First-principles data

Crystal	Symmetry	Theory	Remark	Energy of mixing from PbMg2I6 and PbMg2Br6 in the R3m structure [meV/atom]
PbMg2I3Br3	Pm, No. 6	TPSS	doubtful: it includes the strain energy of another functional's geometry	6.304